Compound  Symmetry  Case  Theory  Strain energy [meV/atom]  Mean in-plane normal stress in the tension-positive convention [GPa]
GaAlNAs  P222₁, orthorhombic  -1% biaxial strain parallel to (010)  DFT-PBEsol  1.507  -1.524
ScInAl2N4  P2/m  -1% biaxial strain in the (001) plane  OFR2  3.637  -5.567